{"formula": "amorphous mixed oxide of indium, gallium and zinc in the atomic proportions 2:3:1", "case": "O atom (bonded to 2 In, 1 Ga and 1 Zn; 2.57 Å from the defect) at interstitial H (charge -1; as H on metal; nearest metals In at 1.8 Å, Zn at 1.9 Å, Ga at 2.3 Å, In at 2.6 Å and In at 3.5 Å)", "xc": "r²SCAN", "remark": "such values missed their lab check; a learned potential made the glass; usually not the lowest form at this charge; includes a lasting rearrangement of the glass", "quadrupole coupling C_Q of ¹⁷O [MHz]": -1.91, "field-gradient asymmetry η": 0.86}